Computed values

formula	space group	case	theory	frequency at which the normalised accumulated lattice thermal conductivity reaches 50% [cm^-1]	frequency at which the normalised accumulated lattice thermal conductivity reaches 90% [cm^-1]
RhSbSe4	C2/m	300 K	r²SCAN+rVV10	54	113